KO₇Si₂Ta (space group P4bm, tetragonal) / DFT (r2SCAN) / K_0 122 GPa